According to HSE06, LiAgZnGeO4 [Pc, no. 7] has a theoretical minimum direct energy gap of 3.09 eV, a theoretical band gap including spin-orbit coupling of 2.61 eV, a mass density of 5.31 g/cm³ and an energy above the lowest-energy combination of other phases of 17 meV per atom.

According to r2SCAN, MnAs2 [Pa-3, no. 205] (elements: metals) has a minimum anti-site pair energy of 1.64 eV.